Computed values

Crystal, Symmetry, Case, Method, Remark, Result
Sn6GeSi5, "P3m1, #156", -, rMS-RPBEl, -, computed energy gap between occupied and unoccupied states 0.000 eV
OsTaSb, -, "(110) thin film, about 13 Å thick (on the ordered crystal's own axes), with As for the outermost Sb", MGGAC, doubtful: so small a gap may close between the k-points, computed Eg 0.1 eV
GeSi3C3Sn, "P1, #1", "P incorporated on the C sublattice (site 6 of 6), 1 in 12", r2SCAN, -, "a-axis length 3.358 Å; lattice parameter b 6.037 Å; unit cell dimension c 11.83 Å; doped-site bond distance d_avg, averaged over the 4 nearest neighbours 2.296 Å; change in average atomic volume 3.704 %"
InZrSeS, "R3m, #160", -, PET-OMat-S (machine-learned potential), -, "elastic tensor component C44 6.77 GPa; VRH Poisson's ratio 0.278; speed of sound (longitudinal, polycrystalline) 3.051 km s⁻¹; isotropic aggregate VS 1.691 km s⁻¹; Debye temperature derived from elastic moduli 193.2 K"
HfVCo4, F-43m, -, PBEsol+DMFT, -, largest persistent d-electron local moment in the paramagnet 0.766 μB; largest instantaneous d-electron local moment 2.101 μB
RuTa4, "I4/m, #87", -, r2SCAN+D3(BJ), -, formation energy -0.3 eV/atom
Pb4GeSe5(100) surface, "I4, #79", 9.5 Å film, SOGGA, doubtful: it includes the strain energy of another functional's geometry, surface energy 0.3 J m-2
Ge2Si3C3, "Pm, #6", "N incorporated on the C sublattice (site 1 of 3), 1 in 12", PBEsol, -, energy of substitution 0.0 eV
GaFeGe, "Fddd, #70", "Al incorporated on the Ge sublattice, 1 in 12", HSE06, -, density of states within about 0.4 eV of the Fermi energy 0.300 states/eV per atom; spin polarisation in the vicinity of the Fermi level -6.09 %; net spin magnetization integrated over the cell 21.76 μB; maximum spin magnetic moment on a single atom 2.341 μB
SnZr2Pb3O9, "Cm, #8", -, r2SCAN, -, effective mass of electrons 0.37 m_0
Mo2TiHf5N8, "P2/m, #10", -, r2SCAN, -, ρ 11.77 g/cm³; avg. NN distance rNN 2.202 Å; a-axis length 5.478 Å; lattice parameter b 3.152 Å; unit cell dimension c 10.33 Å; angle β between the conventional lattice vectors a and c 100.2 °
Mg6IrPd2, P-3m1, "(10-10) surface, 7.9 Å film", r2SCAN+SOC, -, work function 3.8 eV
Ru2ScP2(100) surface, "I4/mmm, #139", 6.0 Å film, HISS, doubtful: it includes the strain energy of another functional's geometry, surface energy 2.3 J m-2
Ga2IrSr2(010) surface, "C2/m, #12", 4.3 Å film, HSE06, -, density of states within about 0.2 eV of the Fermi energy 0.547 states/eV per atom
AlNiCo2(11-20) surface, "R3m, #160", 6.4 Å film, PET-OMat-S (machine-learned potential), -, surface energy 1.9 J m-2
Zn3SSeTe, "Pm, #6", "As incorporated on the Te sublattice (site 1 of 2), 1 in 4", PBEsol+D3(BJ), doubtful: it includes the strain energy of another functional's geometry, energy of substitution 0.9 eV